Task: estimate the optB88-vdW//rev-vdW-DF2 result for the reaction CH3CH2C(O)CCHC* → CH3CHC(O)CCHC* + H* on Mo(110) (remark: the same calculation in rev-vdW-DF2 missed its lab check).
Answer: barrier height from the adsorbed reactant to the transition state 0.72 eV

Task: estimate the HSE06 on r2SCAN geometries result for an In atom (with a share of the trapped electrons; neighbours O at 2.10, 2.11, 2.23 and 2.25 Å; nearest metal In at 2.88 Å; 2.35 Å from the defect) at an O vacancy holding one H (charge -1; as H on metal; the missing O was bonded to 3 In; nearest metals In at 1.9 Å, In at 2.2 Å, In at 2.4 Å, In at 2.5 Å and Ga at 3.6 Å) in amorphous mixed oxide of indium, gallium and zinc in the atomic proportions 5:1:6 (remark: such values missed their lab check, which had only other elements; a learned potential made the glass; it may ionize in a larger cell; metals trap two of the electrons, and in HSE06 such forms are almost never as stable as charge +1; includes a lasting rearrangement of the glass).
Answer: ¹¹⁵In nuclear quadrupole coupling constant (C_Q) 281 MHz and quadrupolar asymmetry parameter ηQ 0.43

Task: estimate the RPBE-D3//r2SCAN+rVV10 result for H2O/a-SiO2 with 4.1 surface Si-CH3 groups per nm² (molecular adsorption, coverage 0.69 nm⁻²) (remark: not checked against measurements; one small patch, and a learned potential made the glass).
Answer: ΔE_ads (negative means binding) -0.37 eV

Task: estimate the HSE06 on r2SCAN geometries result for an O atom (bonded to 1 In and 2 Ga; 3.02 Å from the defect) (the higher in coupling of 2 such) at interstitial H (charge +1; as a hydroxyl; nearest metals Ga at 2.5 Å, Ga at 2.6 Å, In at 2.6 Å, Ga at 2.9 Å and Zn at 3.1 Å) in glassy InGaZnO4 (remark: such values missed their lab check; a learned potential made the glass).
Answer: ¹⁷O C_Q 4.85 MHz

Q: What does r2SCAN+rVV10 with HSE06 band edges give for a Ni interstitial in AsGeSe (space group Pnna) (remark: a lower state may be missing)?
A: The ZPL of the conduction-band-to-defect transition (initial charge state +1) is 1.37 eV, the relaxation energy E_rel (electron capture, initial charge +1) is 0.27 eV and the 300 K emission peak width (FWHM) for capture of a CBM electron by the +1 charge state is 0.28 eV.

Task: estimate the HISS + transition-state theory with a kT/h prefactor result for a regular Hf-O bond near the interface of monoclinic HfO2(001) on amorphous SiO2 (0.3 Å into the monoclinic HfO2 from interface 1, total charge 0, reaction: Hf-O + H2O → Hf-OH + H-O) (remark: one path at one site in one model; not checked against measurements).
Answer: log10(kf/s⁻¹) with zero-point energy correction at 125 °C -5.6, log10(kf/s⁻¹) with zero-point energy correction at 400 °C 2.2, log10 kr (s⁻¹, ZPE-corrected, T = 125 °C) 1.5 and log10 kr (s⁻¹, ZPE-corrected, T = 400 °C) 6.4

Task: estimate the DD-RSH-CAM result for a Ru interstitial in ordered In0.125Al0.875N (space group Cm) (ordered alloy) (remark: this charge state isn't settled).
Answer: Ru–N nearest-neighbour bond length for charge +3 2.05 angstrom, Ru–N nearest-neighbour bond length for charge +2 2.16 angstrom, Ru–N nearest-neighbour bond length for charge +1 2.21 angstrom, Ru–N nearest-neighbour bond length for charge -1 2.02 angstrom and Ru–N nearest-neighbour bond length for charge -2 2.09 angstrom

Task: estimate the TASK on r2SCAN+rVV10 geometries result for a short-circuited Pt(001)/PbTiO3(001)/Pt(001) capacitor with a tetragonal P4mm film (17 cation planes thick, ending in PbO, fcc Pt strained to fit the film, abrupt single-domain model, with Sr in place of all the outermost cations at its top interface, polarized toward the top interface) (remark: not checked against measurements; carriers spilled into the film in r2SCAN+rVV10, so barriers and fields reflect a pinned band edge, not the interface).
Answer: out-of-plane electric field Ez inside the film (negative if antiparallel to P) -5.1 MV/cm

Task: estimate the ωB97M-V//ωB97X-D3(BJ) result for the gas-phase dissociation WO2F⁺ → WOF + O⁺ (remark: not checked against measurements).
Answer: E_diss at 0 K 10.95 eV

Q: What does r2SCAN+rVV10 give for the reaction Si-O + HCl → Si-Cl + H-O of one molecule with one Si-O bond in p-OSG (SiCOH) with 2 CH3 per 3 Si (cell composition Si27C18O45H54) (one representative site, d(Si–O) = 1.62 Å, ∠Si–O–Si = 150°, attacked Si bound to 3 O + 1 C, leaving O to 2 Si) (remark: the glass is a bond-switching model)?
A: The calculated supercell bandgap at the Γ point prior to insertion of the molecule is 6.22 eV, the calculated Γ-point band gap of the supercell in the pre-reaction complex is 6.25 eV, the calculated supercell bandgap at the Γ point in the transition state is 5.59 eV and the calculated Eg(Γ) of the product cell is 6.22 eV.

Task: estimate the r2SCAN+rVV10//rev-vdW-DF2 result for Ir(CH3C(O)CHC(CH2)O) adsorbed on Si-terminated IrSi(011) (axes b < a < c) (remark: the same calculation in rev-vdW-DF2 missed its lab check).
Answer: formation energy ΔEf with respect to solid iridium and gaseous CH4, H2O and H2 5.26 eV

Task: estimate the scalar-relativistic ωB97M-V result for an isolated system of one neutral titanium atom and one neutral niobium atom (lowest state found, head-on (180° c.m. scattering), c.m. energies) (remark: not checked against measurements).
Answer: classical turning point at 1000 eV 0.576 angstrom and classical turning point at 3000 eV 0.3964 angstrom

Task: estimate the HSE06 on r2SCAN geometries result for an O atom (bonded to 1 In, 1 Ga and 1 Zn; 3.83 Å from the defect) at an O vacancy holding one H (charge -1; as H on metal; the missing O was bonded to 2 In, 1 Ga and 1 Zn; nearest metals In at 1.5 Å, In at 1.8 Å, In at 2.6 Å, In at 2.8 Å and Ga at 3.4 Å) in amorphous In-Ga-Zn oxide (In:Ga:Zn = 2:3:1) (remark: such values missed their lab check; a learned potential made the glass; metals trap two of the electrons, and in HSE06 such forms are almost never as stable as charge +1).
Answer: ¹⁷O C_Q -4.99 MHz

Task: estimate the DFT (LDA) result for HfO2 + 6.25 at.% Ce (cation basis), orthorhombic Pbca, antipolar (0% biaxial strain relative to the polar phase's (001) plane, lowest-energy orientation for this phase, one Hf30Ce2O64 SQS cell) (remark: not checked against measurements).
Answer: ΔE relative to the polar Pca2_1 film -12.8 meV per formula unit

Q: What does harmonic transition-state theory on RPBE//rev-vdW-DF2 give for the reaction AlCl3* → AlCl2* + Cl* on Al/Ni-terminated NiAl(110) precovered with 7.5 Cl per nm² (0.94 nm² cell) (remark: the layer rearranges into a higher form than its reference, and a lower one may exist; an adsorbed state may be short-lived; the barrier may be too high, as the path starts above the reactants' lowest state; the saddle has no imaginary mode on a rigid slab; may be too fast, as any rise to the separated fragments isn't counted; the reactant is unbound in this method, so this means little)?
A: The log10 k_fwd (s⁻¹) at 200 °C is 0.9, the log10 k_fwd (s⁻¹) at 300 °C is 2.9 and the log10 k_fwd (s⁻¹) at 400 °C is 4.3.

Task: estimate the ωB97M-V//r2SCAN+rVV10 result for HNMe2 adsorbed on a free monolayer of WSe2 (molecular adsorption, coverage 0.66 nm⁻²) (remark: not checked against measurements).
Answer: ΔE_ads (negative means binding) -0.43 eV